Relaxed structures from a DFT study of CH3CHOH adsorbed on Ir(111) precovered with 1.9 hfac per nm²

They can include metastable forms and reference structures, such as a clean host or a free molecule. Learned potentials proposed many of the starting structures, and made any amorphous part.

A slab (C17F18H8Ir150O7), relaxed in rev-vdW-DF2 with the first 100 atoms held:
200
Lattice="13.643 0 0 -6.8215 11.8152 0 0 0 30" pbc="T T F"
Ir 1.364 0.788 6
Ir 4.093 0.788 6
Ir 6.821 0.788 6
Ir 9.55 0.788 6
Ir 12.279 0.788 6
Ir 0 3.151 6
Ir 2.729 3.151 6
Ir 5.457 3.151 6
Ir 8.186 3.151 6
Ir 10.914 3.151 6
Ir -1.364 5.514 6
Ir 1.364 5.514 6
Ir 4.093 5.514 6
Ir 6.822 5.514 6
Ir 9.55 5.514 6
Ir -2.729 7.877 6
Ir 0 7.877 6
Ir 2.729 7.877 6
Ir 5.457 7.877 6
Ir 8.186 7.877 6
Ir -4.093 10.24 6
Ir -1.364 10.24 6
Ir 1.364 10.24 6
Ir 4.093 10.24 6
Ir 6.822 10.24 6
Ir 0 0 8.228
Ir 2.729 0 8.228
Ir 5.457 0 8.228
Ir 8.186 0 8.228
Ir 10.914 0 8.228
Ir -1.364 2.363 8.228
Ir 1.364 2.363 8.228
Ir 4.093 2.363 8.228
Ir 6.822 2.363 8.228
Ir 9.55 2.363 8.228
Ir -2.729 4.726 8.228
Ir 0 4.726 8.228
Ir 2.729 4.726 8.228
Ir 5.457 4.726 8.228
Ir 8.186 4.726 8.228
Ir -4.093 7.089 8.228
Ir -1.364 7.089 8.228
Ir 1.364 7.089 8.228
Ir 4.093 7.089 8.228
Ir 6.821 7.089 8.228
Ir -5.457 9.452 8.228
Ir -2.729 9.452 8.228
Ir 0 9.452 8.228
Ir 2.729 9.452 8.228
Ir 5.457 9.452 8.228
Ir 0 1.575 10.456
Ir 2.729 1.575 10.456
Ir 5.457 1.575 10.456
Ir 8.186 1.575 10.456
Ir 10.914 1.575 10.456
Ir -1.364 3.938 10.456
Ir 1.364 3.938 10.456
Ir 4.093 3.938 10.456
Ir 6.822 3.938 10.456
Ir 9.55 3.938 10.456
Ir -2.729 6.301 10.456
Ir 0 6.301 10.456
Ir 2.729 6.301 10.456
Ir 5.457 6.301 10.456
Ir 8.186 6.301 10.456
Ir -4.093 8.665 10.456
Ir -1.364 8.665 10.456
Ir 1.364 8.665 10.456
Ir 4.093 8.665 10.456
Ir 6.821 8.665 10.456
Ir -5.457 11.027 10.456
Ir -2.729 11.027 10.456
Ir 0 11.027 10.456
Ir 2.729 11.027 10.456
Ir 5.457 11.027 10.456
Ir 1.364 0.788 12.684
Ir 4.093 0.788 12.684
Ir 6.821 0.788 12.684
Ir 9.55 0.788 12.684
Ir 12.279 0.788 12.684
Ir 0 3.151 12.684
Ir 2.729 3.151 12.684
Ir 5.457 3.151 12.684
Ir 8.186 3.151 12.684
Ir 10.914 3.151 12.684
Ir -1.364 5.514 12.684
Ir 1.364 5.514 12.684
Ir 4.093 5.514 12.684
Ir 6.822 5.514 12.684
Ir 9.55 5.514 12.684
Ir -2.729 7.877 12.684
Ir 0 7.877 12.684
Ir 2.729 7.877 12.684
Ir 5.457 7.877 12.684
Ir 8.186 7.877 12.684
Ir -4.093 10.24 12.684
Ir -1.364 10.24 12.684
Ir 1.364 10.24 12.684
Ir 4.093 10.24 12.684
Ir 6.822 10.24 12.684
Ir 2.729 0.005 14.929
Ir 8.192 0.01 14.92
Ir 10.911 0.01 14.907
Ir 4.077 2.348 14.901
Ir 6.827 2.347 14.918
Ir 1.359 2.37 14.934
Ir 9.547 2.356 14.912
Ir 12.266 2.374 14.938
Ir -2.716 4.717 14.897
Ir 0.003 4.723 14.902
Ir 2.716 4.725 14.904
Ir 5.454 4.717 14.871
Ir 8.184 4.728 14.884
Ir -1.356 7.083 14.9
Ir 1.367 7.077 14.916
Ir 4.08 7.088 14.907
Ir 6.83 7.088 14.89
Ir 9.54 7.09 14.917
Ir -5.447 9.453 14.935
Ir -2.728 9.452 14.891
Ir 0.006 9.454 14.879
Ir 2.733 9.467 14.898
Ir 5.485 9.463 14.948
Ir -1.379 11.802 14.904
Ir 6.805 11.813 14.929
Ir 4.121 3.93 17.048
Ir -2.759 6.3 17.046
Ir 5.435 6.276 17.035
Ir -0.031 1.586 17.056
Ir 2.741 1.602 17.147
Ir 5.438 1.57 17.068
Ir 8.142 1.569 17.126
Ir 6.799 3.944 17.06
Ir -1.405 3.956 17.126
Ir 9.524 3.972 17.051
Ir 2.732 6.332 17.116
Ir 4.091 8.649 17.05
Ir 6.821 8.636 17.128
Ir -4.044 8.661 17.071
Ir -1.326 8.67 17.054
Ir 1.351 8.678 17.075
Ir -0.011 11.008 17.075
Ir 5.455 11.009 17.116
Ir -5.462 11.085 17.139
Ir 10.882 1.598 17.18
Ir 1.376 3.964 17.16
Ir -0.036 6.31 17.185
Ir 8.152 6.277 17.208
Ir -2.729 11 17.229
Ir 2.728 11.004 17.193
O -1.253 4.515 19.059
C -0.187 5.385 19.113
O -3.842 9.04 19.069
C -3.561 10.409 19.115
O 4.934 10.839 19.051
C 3.64 11.317 19.119
O 8.263 1.805 19.218
C 1.116 4.52 19.235
O 2.901 6.14 19.187
C 7.613 6.719 19.207
O 7.305 8.155 19.228
C -4.953 11.104 19.232
C 10.561 1.058 19.253
O 2.412 1.632 19.252
H 6.643 6.236 19.421
H 8.212 8.594 19.355
C 1.86 0.628 19.767
C 9.383 1.728 19.776
H 0.874 3.638 19.838
C 2.278 5.214 19.76
H -5.634 10.47 19.814
H 11.452 1.3 19.851
H 9.621 6.814 20.055
F -1.593 7.035 20.131
F 2.896 9.247 20.08
F -1.49 9.933 20.231
H 8.762 5.272 20.274
C -0.444 6.343 20.293
C 8.641 6.361 20.253
C -2.626 10.647 20.318
C 2.952 10.582 20.289
F 4.532 0.138 20.453
F 0.56 7.24 20.457
F 1.685 11.022 20.494
F 0.106 1.797 20.873
F 3.814 3.832 20.888
F 10.414 3.443 21.023
C 1.121 0.917 21.1
C 9.491 2.457 21.137
C 2.898 4.81 21.118
H 8.289 6.688 21.248
F 3.641 10.774 21.44
F 8.323 3.006 21.503
F -0.556 5.648 21.453
F -3.254 10.279 21.472
F -6.237 11.627 21.641
F 3.526 5.846 21.694
F 1.964 1.466 21.989
F 1.977 4.335 21.971
F 9.896 1.617 22.108

A slab (C17F18H8Ir150O7), relaxed in rev-vdW-DF2 with the first 100 atoms held:
200
Lattice="13.643 0 0 -6.8215 11.8152 0 0 0 30" pbc="T T F"
Ir 1.364 0.788 6
Ir 4.093 0.788 6
Ir 6.821 0.788 6
Ir 9.55 0.788 6
Ir 12.279 0.788 6
Ir 0 3.151 6
Ir 2.729 3.151 6
Ir 5.457 3.151 6
Ir 8.186 3.151 6
Ir 10.914 3.151 6
Ir -1.364 5.514 6
Ir 1.364 5.514 6
Ir 4.093 5.514 6
Ir 6.822 5.514 6
Ir 9.55 5.514 6
Ir -2.729 7.877 6
Ir 0 7.877 6
Ir 2.729 7.877 6
Ir 5.457 7.877 6
Ir 8.186 7.877 6
Ir -4.093 10.24 6
Ir -1.364 10.24 6
Ir 1.364 10.24 6
Ir 4.093 10.24 6
Ir 6.822 10.24 6
Ir 0 0 8.228
Ir 2.729 0 8.228
Ir 5.457 0 8.228
Ir 8.186 0 8.228
Ir 10.914 0 8.228
Ir -1.364 2.363 8.228
Ir 1.364 2.363 8.228
Ir 4.093 2.363 8.228
Ir 6.822 2.363 8.228
Ir 9.55 2.363 8.228
Ir -2.729 4.726 8.228
Ir 0 4.726 8.228
Ir 2.729 4.726 8.228
Ir 5.457 4.726 8.228
Ir 8.186 4.726 8.228
Ir -4.093 7.089 8.228
Ir -1.364 7.089 8.228
Ir 1.364 7.089 8.228
Ir 4.093 7.089 8.228
Ir 6.821 7.089 8.228
Ir -5.457 9.452 8.228
Ir -2.729 9.452 8.228
Ir 0 9.452 8.228
Ir 2.729 9.452 8.228
Ir 5.457 9.452 8.228
Ir 0 1.575 10.456
Ir 2.729 1.575 10.456
Ir 5.457 1.575 10.456
Ir 8.186 1.575 10.456
Ir 10.914 1.575 10.456
Ir -1.364 3.938 10.456
Ir 1.364 3.938 10.456
Ir 4.093 3.938 10.456
Ir 6.822 3.938 10.456
Ir 9.55 3.938 10.456
Ir -2.729 6.301 10.456
Ir 0 6.301 10.456
Ir 2.729 6.301 10.456
Ir 5.457 6.301 10.456
Ir 8.186 6.301 10.456
Ir -4.093 8.665 10.456
Ir -1.364 8.665 10.456
Ir 1.364 8.665 10.456
Ir 4.093 8.665 10.456
Ir 6.821 8.665 10.456
Ir -5.457 11.027 10.456
Ir -2.729 11.027 10.456
Ir 0 11.027 10.456
Ir 2.729 11.027 10.456
Ir 5.457 11.027 10.456
Ir 1.364 0.788 12.684
Ir 4.093 0.788 12.684
Ir 6.821 0.788 12.684
Ir 9.55 0.788 12.684
Ir 12.279 0.788 12.684
Ir 0 3.151 12.684
Ir 2.729 3.151 12.684
Ir 5.457 3.151 12.684
Ir 8.186 3.151 12.684
Ir 10.914 3.151 12.684
Ir -1.364 5.514 12.684
Ir 1.364 5.514 12.684
Ir 4.093 5.514 12.684
Ir 6.822 5.514 12.684
Ir 9.55 5.514 12.684
Ir -2.729 7.877 12.684
Ir 0 7.877 12.684
Ir 2.729 7.877 12.684
Ir 5.457 7.877 12.684
Ir 8.186 7.877 12.684
Ir -4.093 10.24 12.684
Ir -1.364 10.24 12.684
Ir 1.364 10.24 12.684
Ir 4.093 10.24 12.684
Ir 6.822 10.24 12.684
Ir 8.196 0.01 14.921
Ir 10.908 0.004 14.902
Ir 1.363 2.365 14.936
Ir 4.083 2.353 14.901
Ir 6.829 2.351 14.916
Ir 9.545 2.356 14.908
Ir 12.263 2.352 14.902
Ir 0.019 4.709 14.902
Ir 2.718 4.73 14.902
Ir 5.455 4.725 14.867
Ir 8.184 4.734 14.885
Ir 10.911 4.728 14.87
Ir -1.367 7.087 14.892
Ir 1.367 7.083 14.901
Ir 4.064 7.076 14.925
Ir 6.824 7.092 14.898
Ir 9.539 7.094 14.927
Ir -5.442 9.449 14.938
Ir -2.702 9.441 14.937
Ir 0.009 9.457 14.877
Ir 2.721 9.453 14.93
Ir -4.089 11.813 14.923
Ir -1.377 11.803 14.9
Ir 6.808 11.801 14.923
Ir 5.474 9.459 14.954
Ir 4.139 3.939 17.039
Ir 5.427 6.279 17.049
Ir -0.052 1.583 17.05
Ir 2.751 1.595 17.119
Ir 5.443 1.577 17.066
Ir 8.153 1.582 17.127
Ir -1.39 3.948 17.064
Ir 1.33 3.947 17.11
Ir 6.811 3.948 17.054
Ir 9.546 3.98 17.054
Ir -2.758 6.271 17.061
Ir -0.072 6.269 17.095
Ir 4.086 8.636 17.06
Ir 6.823 8.642 17.128
Ir -4.041 8.658 17.084
Ir -1.305 8.678 17.102
Ir 1.369 8.731 17.09
Ir 5.456 11.012 17.115
Ir -5.466 11.092 17.134
Ir -0.013 11.054 17.064
Ir 10.897 1.635 17.182
Ir 8.147 6.281 17.227
Ir -2.741 11.015 17.234
Ir 2.753 11.036 17.192
Ir 2.719 6.295 17.323
O 0.174 8.367 18.825
C 0.327 6.962 19.024
O 1.6 4.217 19.103
O -3.894 9.073 19.083
C -3.604 10.44 19.128
O 4.958 10.892 19.054
C 3.664 11.374 19.12
O 2.491 1.653 19.184
O 8.281 1.832 19.223
C 1.783 6.659 19.246
C 7.561 6.752 19.21
O 7.265 8.191 19.221
C -4.985 11.16 19.235
C 10.587 1.11 19.251
C 2.32 5.327 19.303
H 6.581 6.279 19.394
H 8.174 8.629 19.357
C 1.883 0.703 19.731
H 11.479 1.352 19.845
C 9.413 1.792 19.763
H 2.325 7.418 19.813
H -5.683 10.559 19.833
F 4.236 4.025 19.956
H 9.525 6.855 20.143
F -1.834 7.018 20.056
C -0.571 6.55 20.202
F 3.066 9.328 20.203
C 3.471 5.092 20.294
H 8.663 5.309 20.325
C 8.542 6.397 20.297
F -1.558 9.954 20.291
C -2.687 10.676 20.348
C 2.995 10.676 20.318
F -0.644 5.214 20.36
F 4.29 6.166 20.411
F 4.481 0.165 20.485
F 1.692 11.014 20.459
F 0.061 1.87 20.683
F 10.438 3.601 20.869
C 1.14 1.116 21.025
C 9.55 2.592 21.079
H 8.144 6.725 21.274
F -0.084 7.072 21.358
F 8.38 3.127 21.461
F 2.951 4.842 21.516
F -3.345 10.321 21.49
F 3.627 10.997 21.473
F 0.698 0.053 21.72
F 1.934 1.852 21.815
F 10.021 1.83 22.08

A slab (C17F18H8Ir150O7), relaxed in rev-vdW-DF2 with the first 100 atoms held:
200
Lattice="13.643 0 0 -6.8215 11.8152 0 0 0 30" pbc="T T F"
Ir 1.364 0.788 6
Ir 4.093 0.788 6
Ir 6.821 0.788 6
Ir 9.55 0.788 6
Ir 12.279 0.788 6
Ir 0 3.151 6
Ir 2.729 3.151 6
Ir 5.457 3.151 6
Ir 8.186 3.151 6
Ir 10.914 3.151 6
Ir -1.364 5.514 6
Ir 1.364 5.514 6
Ir 4.093 5.514 6
Ir 6.822 5.514 6
Ir 9.55 5.514 6
Ir -2.729 7.877 6
Ir 0 7.877 6
Ir 2.729 7.877 6
Ir 5.457 7.877 6
Ir 8.186 7.877 6
Ir -4.093 10.24 6
Ir -1.364 10.24 6
Ir 1.364 10.24 6
Ir 4.093 10.24 6
Ir 6.822 10.24 6
Ir 0 0 8.228
Ir 2.729 0 8.228
Ir 5.457 0 8.228
Ir 8.186 0 8.228
Ir 10.914 0 8.228
Ir -1.364 2.363 8.228
Ir 1.364 2.363 8.228
Ir 4.093 2.363 8.228
Ir 6.822 2.363 8.228
Ir 9.55 2.363 8.228
Ir -2.729 4.726 8.228
Ir 0 4.726 8.228
Ir 2.729 4.726 8.228
Ir 5.457 4.726 8.228
Ir 8.186 4.726 8.228
Ir -4.093 7.089 8.228
Ir -1.364 7.089 8.228
Ir 1.364 7.089 8.228
Ir 4.093 7.089 8.228
Ir 6.821 7.089 8.228
Ir -5.457 9.452 8.228
Ir -2.729 9.452 8.228
Ir 0 9.452 8.228
Ir 2.729 9.452 8.228
Ir 5.457 9.452 8.228
Ir 0 1.575 10.456
Ir 2.729 1.575 10.456
Ir 5.457 1.575 10.456
Ir 8.186 1.575 10.456
Ir 10.914 1.575 10.456
Ir -1.364 3.938 10.456
Ir 1.364 3.938 10.456
Ir 4.093 3.938 10.456
Ir 6.822 3.938 10.456
Ir 9.55 3.938 10.456
Ir -2.729 6.301 10.456
Ir 0 6.301 10.456
Ir 2.729 6.301 10.456
Ir 5.457 6.301 10.456
Ir 8.186 6.301 10.456
Ir -4.093 8.665 10.456
Ir -1.364 8.665 10.456
Ir 1.364 8.665 10.456
Ir 4.093 8.665 10.456
Ir 6.821 8.665 10.456
Ir -5.457 11.027 10.456
Ir -2.729 11.027 10.456
Ir 0 11.027 10.456
Ir 2.729 11.027 10.456
Ir 5.457 11.027 10.456
Ir 1.364 0.788 12.684
Ir 4.093 0.788 12.684
Ir 6.821 0.788 12.684
Ir 9.55 0.788 12.684
Ir 12.279 0.788 12.684
Ir 0 3.151 12.684
Ir 2.729 3.151 12.684
Ir 5.457 3.151 12.684
Ir 8.186 3.151 12.684
Ir 10.914 3.151 12.684
Ir -1.364 5.514 12.684
Ir 1.364 5.514 12.684
Ir 4.093 5.514 12.684
Ir 6.822 5.514 12.684
Ir 9.55 5.514 12.684
Ir -2.729 7.877 12.684
Ir 0 7.877 12.684
Ir 2.729 7.877 12.684
Ir 5.457 7.877 12.684
Ir 8.186 7.877 12.684
Ir -4.093 10.24 12.684
Ir -1.364 10.24 12.684
Ir 1.364 10.24 12.684
Ir 4.093 10.24 12.684
Ir 6.822 10.24 12.684
Ir 0.003 0.008 14.898
Ir 2.729 0.004 14.927
Ir 8.191 0.005 14.9
Ir 10.911 0.001 14.902
Ir 9.577 2.348 14.907
Ir -1.37 2.376 14.946
Ir 1.376 2.379 14.929
Ir 6.821 2.357 14.888
Ir -2.714 4.721 14.904
Ir 0.01 4.726 14.898
Ir 2.724 4.725 14.906
Ir 5.457 4.717 14.88
Ir 8.188 4.726 14.882
Ir -1.355 7.085 14.894
Ir 1.366 7.085 14.913
Ir 4.075 7.091 14.911
Ir 6.831 7.084 14.887
Ir 9.54 7.086 14.913
Ir -2.732 9.448 14.889
Ir 5.481 9.439 14.926
Ir -5.45 9.452 14.931
Ir 0.01 9.476 14.917
Ir 2.734 9.486 14.93
Ir -1.384 11.8 14.899
Ir 4.11 2.333 14.951
Ir -0.015 1.577 17.049
Ir -2.761 6.302 17.048
Ir 5.428 6.294 17.04
Ir 5.462 1.544 17.127
Ir 2.725 1.6 17.147
Ir 8.182 1.645 17.084
Ir 10.898 1.584 17.134
Ir 4.122 3.939 17.054
Ir -1.399 3.96 17.123
Ir 6.803 3.959 17.058
Ir 9.519 3.961 17.057
Ir 2.737 6.34 17.12
Ir -4.064 8.647 17.062
Ir -1.344 8.648 17.054
Ir 6.801 8.647 17.137
Ir 1.346 8.665 17.076
Ir 4.096 8.683 17.07
Ir -0.071 10.99 17.088
Ir 5.462 11.018 17.05
Ir 1.377 3.966 17.162
Ir -0.037 6.304 17.183
Ir 8.152 6.282 17.201
Ir -2.782 10.976 17.212
Ir -5.499 11.086 17.158
Ir 2.701 11.023 17.328
O 6.472 0.43 18.814
C 7.772 0.978 19.02
O 10.806 1.174 19.131
O -1.257 4.515 19.057
C -0.19 5.384 19.113
O -3.875 9.017 19.057
C -3.582 10.383 19.118
O 2.43 1.624 19.248
C 1.114 4.519 19.24
O 2.888 6.152 19.191
C 7.609 6.698 19.204
O 7.298 8.133 19.241
C -4.965 11.101 19.241
C 10.168 0.012 19.317
C 1.917 11.659 19.252
H 6.64 6.209 19.406
H 8.207 8.573 19.359
C 1.901 0.624 19.79
H 0.871 3.637 19.846
C 2.27 5.224 19.766
H -5.643 10.479 19.839
H 1.502 10.812 19.812
F 6.667 2.856 20.039
F 5.417 10.799 19.96
H 9.612 6.786 20.063
F -1.601 7.04 20.12
C 7.682 1.968 20.194
C 8.633 6.326 20.249
F -1.49 9.942 20.221
H 8.759 5.235 20.26
C -0.451 6.35 20.287
F 3.588 9.66 20.35
C 4.101 10.907 20.289
F 8.819 2.674 20.363
F 0.552 7.253 20.444
C -2.674 10.571 20.352
F 4.384 0.06 20.623
F 3.794 3.849 20.917
F 0.14 1.694 20.953
C 2.89 4.839 21.13
C 1.237 0.922 21.16
H 8.277 6.643 21.246
F 7.445 1.295 21.349
F -0.559 5.668 21.452
F -3.287 10.049 21.453
F 4.047 11.437 21.531
F 3.53 5.88 21.684
F -5.977 11.617 21.791
F 2.083 1.586 21.961
F 1.965 4.394 21.996

A slab (C17F18H8Ir150O7), relaxed in rev-vdW-DF2 with the first 100 atoms held:
200
Lattice="13.643 0 0 -6.8215 11.8152 0 0 0 30" pbc="T T F"
Ir 1.364 0.788 6
Ir 4.093 0.788 6
Ir 6.821 0.788 6
Ir 9.55 0.788 6
Ir 12.279 0.788 6
Ir 0 3.151 6
Ir 2.729 3.151 6
Ir 5.457 3.151 6
Ir 8.186 3.151 6
Ir 10.914 3.151 6
Ir -1.364 5.514 6
Ir 1.364 5.514 6
Ir 4.093 5.514 6
Ir 6.822 5.514 6
Ir 9.55 5.514 6
Ir -2.729 7.877 6
Ir 0 7.877 6
Ir 2.729 7.877 6
Ir 5.457 7.877 6
Ir 8.186 7.877 6
Ir -4.093 10.24 6
Ir -1.364 10.24 6
Ir 1.364 10.24 6
Ir 4.093 10.24 6
Ir 6.822 10.24 6
Ir 0 0 8.228
Ir 2.729 0 8.228
Ir 5.457 0 8.228
Ir 8.186 0 8.228
Ir 10.914 0 8.228
Ir -1.364 2.363 8.228
Ir 1.364 2.363 8.228
Ir 4.093 2.363 8.228
Ir 6.822 2.363 8.228
Ir 9.55 2.363 8.228
Ir -2.729 4.726 8.228
Ir 0 4.726 8.228
Ir 2.729 4.726 8.228
Ir 5.457 4.726 8.228
Ir 8.186 4.726 8.228
Ir -4.093 7.089 8.228
Ir -1.364 7.089 8.228
Ir 1.364 7.089 8.228
Ir 4.093 7.089 8.228
Ir 6.821 7.089 8.228
Ir -5.457 9.452 8.228
Ir -2.729 9.452 8.228
Ir 0 9.452 8.228
Ir 2.729 9.452 8.228
Ir 5.457 9.452 8.228
Ir 0 1.575 10.456
Ir 2.729 1.575 10.456
Ir 5.457 1.575 10.456
Ir 8.186 1.575 10.456
Ir 10.914 1.575 10.456
Ir -1.364 3.938 10.456
Ir 1.364 3.938 10.456
Ir 4.093 3.938 10.456
Ir 6.822 3.938 10.456
Ir 9.55 3.938 10.456
Ir -2.729 6.301 10.456
Ir 0 6.301 10.456
Ir 2.729 6.301 10.456
Ir 5.457 6.301 10.456
Ir 8.186 6.301 10.456
Ir -4.093 8.665 10.456
Ir -1.364 8.665 10.456
Ir 1.364 8.665 10.456
Ir 4.093 8.665 10.456
Ir 6.821 8.665 10.456
Ir -5.457 11.027 10.456
Ir -2.729 11.027 10.456
Ir 0 11.027 10.456
Ir 2.729 11.027 10.456
Ir 5.457 11.027 10.456
Ir 1.364 0.788 12.684
Ir 4.093 0.788 12.684
Ir 6.821 0.788 12.684
Ir 9.55 0.788 12.684
Ir 12.279 0.788 12.684
Ir 0 3.151 12.684
Ir 2.729 3.151 12.684
Ir 5.457 3.151 12.684
Ir 8.186 3.151 12.684
Ir 10.914 3.151 12.684
Ir -1.364 5.514 12.684
Ir 1.364 5.514 12.684
Ir 4.093 5.514 12.684
Ir 6.822 5.514 12.684
Ir 9.55 5.514 12.684
Ir -2.729 7.877 12.684
Ir 0 7.877 12.684
Ir 2.729 7.877 12.684
Ir 5.457 7.877 12.684
Ir 8.186 7.877 12.684
Ir -4.093 10.24 12.684
Ir -1.364 10.24 12.684
Ir 1.364 10.24 12.684
Ir 4.093 10.24 12.684
Ir 6.822 10.24 12.684
Ir 0.021 0.009 14.93
Ir 2.736 0.017 14.908
Ir -1.349 2.341 14.949
Ir 6.831 2.348 14.898
Ir 1.362 2.371 14.901
Ir 4.076 2.355 14.916
Ir 9.558 2.352 14.909
Ir -0.009 4.744 14.914
Ir 2.728 4.738 14.896
Ir 5.462 4.716 14.875
Ir 8.199 4.719 14.907
Ir 10.894 4.707 14.914
Ir -1.355 7.085 14.912
Ir 1.37 7.095 14.902
Ir 4.082 7.099 14.894
Ir 6.821 7.082 14.886
Ir 9.54 7.082 14.885
Ir 5.459 9.438 14.945
Ir -2.721 9.472 14.891
Ir 0.014 9.455 14.907
Ir 8.181 9.454 14.891
Ir -1.371 11.814 14.9
Ir 1.381 11.811 14.93
Ir 4.09 11.814 14.909
Ir 2.73 9.452 14.954
Ir 1.353 3.982 17.043
Ir 6.79 3.955 17.048
Ir 5.44 6.258 17.03
Ir -4.05 8.643 17.019
Ir 5.463 11.043 17.046
Ir 0.022 1.561 17.147
Ir 5.474 1.587 17.068
Ir -1.369 3.942 17.064
Ir 4.105 3.957 17.066
Ir 9.523 3.987 17.123
Ir -2.75 6.298 17.063
Ir -0.057 6.307 17.119
Ir 6.819 8.643 17.1
Ir -1.39 8.706 17.057
Ir 4.1 8.676 17.124
Ir -5.471 10.957 17.072
Ir -0.035 11.041 17.084
Ir 2.684 11.021 17.144
Ir 8.172 1.601 17.182
Ir 10.924 1.573 17.163
Ir 2.745 6.297 17.16
Ir 8.174 6.346 17.203
Ir 1.321 8.638 17.205
Ir -2.754 11.024 17.244
Ir 2.76 1.666 17.255
O 9.036 3.585 19.047
O 0.098 6.812 19.047
O -5.006 10.662 19.047
O 0.538 1.4 19.144
C 8.896 2.211 19.106
C 1.174 7.67 19.136
C 10.323 1.625 19.248
C 2.469 6.797 19.23
C 7.809 6.871 19.215
O 7.244 8.244 19.2
O 4.26 8.414 19.191
O 3.099 11.064 19.196
C -3.761 11.252 19.17
C 3.003 0.927 19.25
C 1.815 1.758 19.296
H 7.929 8.929 19.439
H 6.959 6.251 19.534
C 10.492 0.265 19.683
H 3.877 1.374 19.732
H 10.952 2.326 19.809
H 2.234 5.905 19.823
H -3.798 7.317 19.848
C 3.635 7.484 19.753
F 1.029 3.938 19.955
F 0 9.507 20.144
F 6.779 2.54 20.198
C 1.935 2.969 20.242
F 3.163 3.543 20.246
C 8.961 6.754 20.177
C 7.962 1.887 20.29
H 9.238 5.694 20.265
F -2.789 9.345 20.264
F 7.699 0.566 20.393
C 0.916 8.552 20.382
C -3.031 10.669 20.388
F 5.611 10.91 20.402
F -1.863 11.301 20.618
F 2.042 9.169 20.823
C 4.636 11.736 20.846
F 4.964 5.895 20.872
C 4.231 7.023 21.104
H 8.659 7.116 21.177
F 12.037 1.014 21.371
F 0.46 7.793 21.407
F 8.542 2.272 21.459
F 1.68 2.55 21.501
F -3.802 10.825 21.499
F 5.036 7.944 21.642
F 3.96 11.101 21.824
F 3.268 6.709 21.988
